crystal & space group & case & functional & largest Zr–ligand distance in the first coordination shell [Å] & lattice strain perpendicular to the (001) planes [%] \\
\hline
HfZrB & P2/m & biaxially strained by +0.8% in the (001) plane & r2SCAN meta-GGA & 3.277 & -0.422 \\